At the DFT-r2SCAN level, BaPd3Te2 [C2/m] shows a Bader volume averaged over Ba sites of 27.4 Å3, a Bader volume averaged over Pd sites of 19.8 Å3 and a Bader volume averaged over Te sites of 29.9 Å3. According to DFT-r2SCAN, YScPt2 [P21/m] has a D(EF) with spin-orbit interaction of 0.51 per eV per atom and an E_coh (SOC) of 5.86 eV/atom. At the r2SCAN+rVV10 level, NdLaH2I4 [P-6m2] shows a conduction-band effective mass of 1.90 m0. At the DFT-r2SCAN level, ZnAg2Ba2 [C2/m] shows a modulus of rigidity (G) of 10.5 GPa, a modulus of elasticity in tension of 27.8 GPa, a negative ratio of transverse to axial strain of 0.33, a density of 5.77 g/cc, a hydrostatic bulk modulus of 26.1 GPa and a universal anisotropy index A^U of 0.17. According to DFT-r2SCAN, WNi2Zn [P4/mmm] has a real part of the dielectric function at 633 nm of -5.6 and an imaginary part of the relative permittivity at 633 nm of 23. According to DFT-r2SCAN, Sc4TiGa5 [P4/mmm] has a Ti-site Vzz of 0.32 ×10²¹ V/m², a ηQ(Ti) of 0.00, a magnitude of the Ti quadrupole coupling constant of 1.93 MHz and a highest-frequency Ti NQR line of 0.414 MHz. At the r2SCAN+rVV10 level, C12H11NO4 [P-1] shows a density-of-states mass of conduction electrons of 5.0 m0, an effective density of states in the conduction band at 300 K of 2.8e+20 per cm³, an energy separation between the two lowest conduction bands of 0.03 eV, a mh* of 18 m0, a density-of-states mass md* for holes of 12 m0 and an effective valence band density of states (300 K) of 9.9e+20 per cm³. According to DFT-r2SCAN, thorium diphosphate (ThP2O7) [Pa-3] has a Th-site Vzz of 3.97 ×10²¹ V/m², a ηQ(Th) of 0.00, a magnitude of the Th quadrupole coupling constant of 299 MHz, a highest-frequency Th NQR line of 89.6 MHz, a P-site Vzz of 5.77 ×10²¹ V/m² and a ηQ(P) of 0.00. At the DFT-r2SCAN level, PtAl4Si [P4/mmm] shows a nearest-neighbour bond length d(Pt–Al) of 2.53 Å and a nearest-neighbour bond length d(Al–Si) of 2.60 Å. At the DFT-r2SCAN level, In2Au5Ge [P1] shows a N(EF) of 0.31 per eV per atom. At the DFT-r2SCAN level, weberite cadmium pyroantimonate shows a Cd 4d electron count per atom (filled states) of 9.9, a DOS-weighted average of E − E_VBM over occupied Cd 4d states of -6.34 eV, a Sb 5s electron count per atom (filled states) of 0.6, a DOS-weighted average of E − E_VBM over occupied Sb 5s states of -8.42 eV, a Sb 5p electron count per atom (filled states) of 1.1 and a DOS-weighted average of E − E_VBM over occupied Sb 5p states of -4.97 eV. At the DFT-r2SCAN level, BaCo2GeP [I4mm] shows a P-site Vzz of 0.05 ×10²¹ V/m² and a ηQ(P) of 0.00.